| crystal | space group | system | theory | remark | total magnetic moment per cell [μB] | largest on-site spin moment [μB] |
|---|---|---|---|---|---|---|
| D019 Co<sub>3</sub>W | P6<sub>3</sub>/mmc | tungsten-site hafnium (HfW), substitution level 1/6 | r²SCAN | doubtful | 8.121 | 0.669 |
| LiLa2FeO6 | R-3 | Hf substituting for La, 1 in 8 | PBEsol+U | not the ground state | 13 | 3.288 |